vdW-DF2 predicts that SiMe3(OMe) adsorbed on W(110), with half a layer of O in threefold hollows (2×1) (coverage 0.88 per nm², reacted: split into SiC3H9 (on O) and CH3O (on W), 1 Si-O bond opened) (remark: not checked against measurements; other products may be lower) has a reactive adsorption energy from the gas (negative if exothermic) of -0.99 eV. r2SCAN+rVV10 gives the reaction Ru(CO)3(tmm·H)* + H2 → RuH(CO)3(tmm·H)* + H* (with that H on an atom that held the fragment, and then RuC7H8O3 leaves to the gas) on non-crystalline TiO2 with 4.1 OH groups per square nanometre and Ru(CO)3(tmm·H) grafted onto O by reaction of Ru(tmm)(CO)3 with a surface O-H group (1.46 nm² surface unit cell) (remark: one patch of a glass that a learned potential made) a length of the new H-O bond in the product of 0.97 Å and a length of the new Ru-H bond in the product of 1.65 Å. transition-state theory on PBE0-D3(BJ) on r2SCAN+rVV10 geometries predicts that one CO molecule in bond-switching model of amorphous SiO2 at normal density (remark: not checked against measurements; the glass is a bond-switching model; uncertain by an order of magnitude or more; a real film may be far more permeable) has a log10 of the permeability in mol/(m s Pa) (dilute gas, 25 °C, median over 5 cells) of -28.8, a log10 of the permeability in mol/(m s Pa) (dilute gas, 200 °C, median over 5 cells) of -24.0, a log10 of the permeability in mol/(m s Pa) (dilute gas, 400 °C, median over 5 cells) of -21.4 and a log10 of the permeability in mol/(m s Pa) (dilute gas, 900 °C, median over 5 cells) of -18.8. HSE06 ΔSCF on r2SCAN geometries gives an In atom (with a share of the trapped electrons; neighbours O at 2.07, 2.16, 2.19 and 2.23 Å; nearest metal In at 2.94 Å; 2.0 Å from the defect) at an O vacancy (charge 0; the missing O was bonded to 3 In; nearest metals In at 1.6 Å, In at 2.0 Å, In at 2.2 Å, Ga at 3.0 Å and Zn at 3.2 Å) in amorphous mixed oxide of indium, gallium and zinc in the atomic proportions 4:2:3 (remark: not checked against measurements; a learned potential made the glass) a core-level In 3d binding-energy shift (relative to its element's mean in the defect-free film) of -0.18 eV. hybrid DFT (HSE06) predicts that missing O atom with 2 H atoms added, near the boundary of amorphous Al2O3 on amorphous InGaZn4O7 (1.0 angstroms inside the InGaZn4O7 (amorphous) from interface 1) (remark: one site in one model) has a net spin moment (charge state +2) of 0.00 μB. r2SCAN with HSE06 band edges predicts that the point defect La_B in zinc-blende BP (F-43m) (at the chemical-potential limit giving the lowest formation energy, Δμ(La) = -3.45 eV, Δμ(B) = -0.79 eV (elemental references)) (remark: not converged with the cell's size; an unsure finite-size correction; not checked against measurements) has a formation energy with Fermi level at valence band top (charge +2) of 8.90 eV. optB88-vdW//PBE0-D3(BJ) predicts that the gas-phase reaction CuF → Cu + F has a reaction enthalpy at 298 K of 425.0 kJ/mol. rev-vdW-DF2 gives the reaction H2* → 2 H* on Si-terminated CoSi2(111) precovered with 2.0 Co(Cp) per nm² (1.49 nm² surface supercell) a H-H distance in the transition state (breaking bond) of 0.93 Å, a magnitude of the transition state's imaginary frequency (rigid slab) of 971 cm-1, a net Bader charge on the adsorbate in the transition state of -0.29 e and a zero-point correction to the forward barrier of -0.04 eV. DFT (r2SCAN) gives an O atom (bonded to 3 Ga and 1 Zn; 3.04 Å from the defect) at an O vacancy holding one H (charge -1; as H on metal; the missing O was bonded to 1 In and 3 Zn; nearest metals In at 1.6 Å, In at 1.8 Å, Zn at 2.0 Å, Zn at 3.6 Å and In at 3.9 Å) in amorphous InGaZnO4 generated with a cooling rate of 270 K/ps (remark: not checked against measurements; a learned potential made the glass; metals trap two of the electrons, and in HSE06 such forms are almost never as stable as charge +1; includes a lasting rearrangement of the glass; without the cell's charged background, about 0.2 eV higher per unit of positive charge; with the core hole its sign may differ) an initial-state O 1s binding-energy shift (relative to its element's mean in the defect-free film) of 0.83 eV and an initial-state O 1s binding-energy shift (relative to the same atom without the defect) of -0.07 eV. ωB97X-D3(BJ) predicts that gaseous OsOCl (name: chlorooxoosmium) has a Os-O distance of 1.639 Å, a Os-Cl distance of 2.190 Å and a Cl-Os-O angle of 140 degrees. PBEsol on HSE06 geometries predicts that interstitial Fe in alpha-Al2O3 (R-3c) (charge 0, spin 1, about S6 symmetry, nucleus: Al with 6 O at 1.85 to 1.98 Å, 2.79 Å from the atom with the most spin, mean of 6 alike) has a quadrupole coupling eQVzz/h of ²⁷Al of 1.75 MHz and a net spin on the atom (in its Voronoi cell) of -0.003 electrons. hybrid DFT (HSE06) predicts that N on O's site in amorphous In-Zn oxide (In:Zn = 5:1) (at an O site originally bonded to In at 2.06 Å, In at 2.13 Å, In at 2.24 Å) (remark: a learned potential made the glass; not checked against measurements, and a related check on crystals missed; a single hole may be bound too weakly; one site in one model) has a transition level below conduction band (0/-1) of -0.14 eV and a transition level above valence band (0/-1) of 2.03 eV. r2SCAN+rVV10 gives a 4-layer stack of GaSe in AbbA BccB AbbA BccB stacking (sites lettered from the bottom, anions in capitals) (remark: not checked against measurements) an interlayer binding energy (per interface) of 15.01 meV/Å², an electrostatic potential step (vacuum above minus below) of -16.9 mV and an out-of-plane 2D polarization (positive upward) of -0.150 pC/m. DFT (r2SCAN) predicts that Be-doped wurtzite ZnO with Be on 8.33% of cation sites ((0001) film, +1% biaxial strain, one Zn44Be4O48 SQS) (remark: not checked against measurements) has a longitudinal sound speed along c at open circuit of 6.49 km/s. scalar-relativistic ωB97M-V gives an isolated neutral P–Cs atom pair (lowest electronic state found, head-on collision, vs. center-of-mass energy) (remark: not checked against measurements) a distance of closest approach (at 1 eV) of 2.126 Å, a distance of closest approach (at 3 eV) of 1.946 Å, a distance of closest approach (at 10 eV) of 1.695 Å, a distance of closest approach (at 30 eV) of 1.439 Å, a distance of closest approach (at 100 eV) of 1.131 Å and a distance of closest approach (at 300 eV) of 0.833 Å. r2SCAN+rVV10//rev-vdW-DF2 predicts that dissociation of adsorbed TaH(CH3)3Cl into Ta(CH3)3Cl* and H* on Al-terminated Al3Ta(110) (remark: the same calculation in rev-vdW-DF2 missed its lab check) has an activation barrier from the adsorbed reactant of 0.59 eV. r2SCAN+rVV10 gives the reaction O-H* + Ru(EtCp)2 → O-Ru(EtCp)* + EtCpH (Ru(EtCp)2 = bis(ethylcyclopentadienyl)ruthenium) at a full inhibitor layer of butanethiol (bound by BuSH + OH* → C4H9S* + H2O; 3.1 per nm²) on non-crystalline Ta2O5 with 4.7 surface OH groups per square nanometer (1.27 nm² surface unit cell) (remark: not checked against measurements; one patch of a glass that a learned potential made; the separated products may be too high; the slab has a lower form) a reaction energy (from the separated reactants to the separated products) of 1.04 eV. rev-vdW-DF2 on r2SCAN+rVV10 geometries predicts that Rh (single atom) / free-standing 1L h-BN with divacancy (remark: not checked against measurements; leaving the opening costs more) has a barrier to pass through the sheet from where it lands of 0.77 eV. PBE0-D3(BJ)//ωB97X-D3(BJ) gives the gas-phase dissociation VMe2 → VMe + CH3 (remark: not checked against measurements) a bond dissociation energy at 0 K of 2.35 eV. rev-vdW-DF2 predicts that the reaction Ir(EtCp)(cod)* → Ir(cod)* + (EtCp)* on Al/Ir-terminated IrAl(110) (cod: 1,5-cyclooctadiene) (remark: the saddle is mainly another motion than the bond's breaking) has a Ir-C distance in the transition state (breaking bond) of 2.29 Å, a magnitude of the transition state's imaginary frequency (rigid slab) of 62 cm-1, a net Bader charge on the adsorbate in the transition state of -0.01 e and a zero-point correction to the forward barrier of -0.04 eV. DFT-PBEsol predicts that rutile TiO2 with 1 Al for Ti and 1 Sb for Ti in 16 formula units (lowest arrangement found, stress-free, space group Fmm2, the ideal rutile cell's axes a ≤ b) (remark: not checked against measurements) has a lattice constant a of 4.590 Å, a lattice constant b of 4.590 Å, a lattice constant c of 2.945 Å, a volume per formula unit of 31.02 Å³ and a largest deviation of a cell angle from 90° of 0.1 degrees. RPBE ΔSCF on r2SCAN+rVV10 geometries predicts that a surface Rh atom (bonded to H and 9 Rh, and to Si of the adsorbate; 0.1 Å above the adsorbate-free surface's top heavy atom; one of 3 alike) beside reacted SiH3(NMe2) (split into C2H6NSi (on Rh) and 3 × H (on Rh)) on clean (111) surface of rhodium (surface coverage 1.01 nm⁻²) (remark: its lab check passed, but had no case like this; other products may be lower) has a core-level Rh 3d5/2 binding energy (from the Fermi level, calibrated to one measured line) of 307.03 eV and a core-level Rh 3d5/2 binding-energy shift (relative to the substrate's own line) of -0.19 eV. rev-vdW-DF2 gives the reaction SiH3SiH* → SiH3* + SiH* on Si-terminated Mo3Si(110) (remark: this method missed its lab check; an adsorbate has partly split) an activation barrier from the adsorbed reactant of 0.44 eV. RPBE//rev-vdW-DF2 gives the reaction NiI* → Ni* + I* on Ni-terminated δ-Ni2Si(100) (axes b < a < c) (remark: this method puts whole depositions too far uphill) a reaction energy (each species adsorbed separately) of 0.17 eV. DD-RSH-CAM gives the point defect Sn_As in AsIn a distance from the Sn atom to its nearest neighbour, In (charge +1) of 2.72 Å, a displacement of the Sn atom from the lattice site (charge +1) of 0.01 Å, a distance from the Sn atom to its nearest neighbour, In (charge 0) of 2.70 Å, a displacement of the Sn atom from the lattice site (charge 0) of 0.01 Å, a distance from the Sn atom to its nearest neighbour, In (charge -1) of 2.70 Å and a displacement of the Sn atom from the lattice site (charge -1) of 0.03 Å. PBEsol on r2SCAN geometries gives W on Ta's site in TaN (P-6m2) (remark: not checked against measurements) a solution energy (against bulk W and bulk Ta) of 1.56 eV. hybrid DFT (HSE06) predicts that C on Si's site next to interstitial H in beta-Si3N4 (P63/m) (net spin 1 μB at charge 0 and 0 μB at charge -1, in a metastable form at charge 0) (remark: it has rearranged away from the named sites; one charge is never the lowest (negative U); such values missed their lab check) has a relaxation energy (charge 0, from the geometry of charge -1) of 0.88 eV, a Huang Rhys factor (charge 0, from the geometry of charge -1) of 11, an effective phonon energy (charge 0, along the 0/-1 configuration coordinate) of 71 meV, a relaxation energy (charge -1, from the geometry of charge 0) of 0.95 eV, a Huang Rhys factor (charge -1, from the geometry of charge 0) of 11 and an effective phonon energy (charge -1, along the 0/-1 configuration coordinate) of 79 meV. hybrid DFT (HSE06) gives V_O near the a-HfO2/a-InGaZnO4 interface (5.7 Å into the amorphous HfO2 from interface 1, total charge +2, reaction: H in the O vacancy + H on a nearby anion → the vacancy + H2) (remark: one path at one site in one model; the reactants have a lower arrangement; not checked against measurements) a forward barrier of 0.49 eV. scalar-relativistic Hartree-Fock gives an isolated pair of neutral B and Ba atoms (lowest electronic state found, spin-unrestricted) (remark: unlike r2SCAN's) a net number of unpaired spins (1.8 Å apart) of 3. ωB97M-V//ωB97X-D3(BJ) gives the gas-phase silylation Pt(CH3)2(cod) + SiH4 → Pt(SiH3)(CH3)(cod) + CH4 (cod: 1,5-cyclooctadiene) a Eckart tunneling factor at the highest transition state (100 °C) of 1.8, a Eckart tunneling factor at the highest transition state (200 °C) of 1.4, a Eckart tunneling factor at the highest transition state (300 °C) of 1.3 and a Eckart tunneling factor at the highest transition state (400 °C) of 1.2. r2SCAN (VASP) gives thallium on an indium site at a coherent twin boundary (CTB) on (111) in InP (F-43m) (twinned by rotation, not reflection, net charge 0) a relaxation volume (far from the fault) of 2.1 Å³. PBEsol (partly with r2SCAN force constants) + T-matrix and Boltzmann transport predicts that Nb on C's site in 4H-SiC (P63mc) (4H polytype, quasi-cubic (k) C site, charge +2, 1 unpaired electron, Nb relaxed off the site, no free-carrier scattering, 1e20 defects/cm³, averaged over directions) (remark: the same calculation in r2SCAN missed its lab check on dopants that give free carriers; the defect's scattering is probably a little low; leaves out scattering by the defect's spin or reorientation; from a small supercell, whose images affect the defect strongly) has a lattice thermal conductivity at 300 K (free paths limited by boundaries to 20 nm) of 19.5 W/(m K), a lattice thermal conductivity at 300 K (free paths limited by boundaries to 100 nm) of 34.2 W/(m K) and a lattice thermal conductivity at 300 K (free paths limited by boundaries to 1000 nm) of 54.2 W/(m K).